Computed values

## Sc7Co2Se2 (Imm2)
PBEsol+DMFT results
largest lasting moment of a d shell in the paramagnet: 0.099 μB
largest instantaneous moment of a d shell: 1.425 μB
mass enhancement of the quasiparticles: 1.057

## HfFeAl5 (P4/mmm), zinc atom occupying an iron lattice site (ZnFe), 1 in every 4 substituted
PBEsol+DMFT results
largest lasting moment of a d shell in the paramagnet: 0.167 μB
largest instantaneous moment of a d shell: 1.629 μB

## V8Ga2C3N3 (P-3m1), iron atom occupying a gallium lattice site (Fe(Ga)), with 25% iron
PBEsol+DMFT results
largest lasting moment of a d shell in the paramagnet: 1.748 μB
largest instantaneous moment of a d shell: 2.421 μB

## gamma-Ti3O5 (C2/c)
PBEsol+DMFT results
largest lasting moment of a d shell in the paramagnet: 0.428 μB
largest instantaneous moment of a d shell: 1.334 μB

## RuSi4P4 (P1), arsenic atom occupying a phosphorus lattice site (AsP) (site 4 of 4), 1 in every 24 substituted
PBEsol+DMFT results
largest lasting moment of a d shell in the paramagnet: 0.059 μB
largest instantaneous moment of a d shell: 1.351 μB

## VSnS3Te (P3m1)
PBEsol+DMFT results
largest lasting moment of a d shell in the paramagnet: 1.218 μB
largest instantaneous moment of a d shell: 2.124 μB

## TiHg, thin film exposing the (101) face, ~14 Å thick
PBEsol+DMFT results
largest lasting moment of a d shell in the paramagnet: 0.838 μB
largest instantaneous moment of a d shell: 1.903 μB
mass enhancement of the quasiparticles: 1.688

## K2Na2CuPdS4 (Cm)
PBEsol+DMFT results
largest lasting moment of a d shell in the paramagnet: 0.068 μB
largest instantaneous moment of a d shell: 0.790 μB
mass enhancement of the quasiparticles: 1.042

## IrRh6Co7 (P3m1)
PBEsol+DMFT results
largest lasting moment of a d shell in the paramagnet: 1.096 μB
largest instantaneous moment of a d shell: 1.772 μB

## MoRuIrO6 (P3m1)
PBEsol+DMFT results
largest lasting moment of a d shell in the paramagnet: 1.822 μB
largest instantaneous moment of a d shell: 2.164 μB

## NaRhSe2(11-20) (R-3m), 3.8 Å thin film
PBEsol+DMFT results
largest lasting moment of a d shell in the paramagnet: 0.158 μB
largest instantaneous moment of a d shell: 1.324 μB
mass enhancement of the quasiparticles: 1.127

## CrWN2 (Cm), niobium atom occupying a tungsten lattice site (NbW), 1 in every 8 substituted
PBEsol+DMFT results
largest lasting moment of a d shell in the paramagnet: 2.444 μB
largest instantaneous moment of a d shell: 2.846 μB